Simulation summary

r²SCAN predicts that SrClBr [R-3m] (-1% equibiaxial strain in (11-20)) has a ΔE vs. the undeformed cell of 0.909 meV per atom and a mean in-plane stress σ∥ (positive = tensile) of -0.475 GPa.
DD-RSH-CAM predicts that thortveitite-type scandium pyrogermanate [C2/m] (+3% (100) biaxial strain, out-of-plane dimension fixed) has a computed band-gap energy of 7.63 eV.